[r2SCAN+rVV10] AlGaSe3 (Cc): valence-band separation Ev1 − Ev2 = 0.13 eV
[r²SCAN] AgCaAs (P4/nmm): valence-band separation Ev1 − Ev2 = 0.00 eV
[r²SCAN] CsCl-type potassium fluoride: valence-band separation Ev1 − Ev2 = 0.00 eV
[r²SCAN] HfVO4F (C2/m): valence-band separation Ev1 − Ev2 = 0.19 eV
[r2SCAN+rVV10] ammonium tin tribromide (NH4SnBr3) (R3): valence-band separation Ev1 − Ev2 = 2.00 eV
[r²SCAN] TlNaS2 (R-3m): valence-band separation Ev1 − Ev2 = 0.00 eV
[r²SCAN] Be2NaKF6 (C2/c): valence-band separation Ev1 − Ev2 = 0.00 eV
[r2SCAN+rVV10] CaRaBr4 (P2/c): valence-band separation Ev1 − Ev2 = 0.00 eV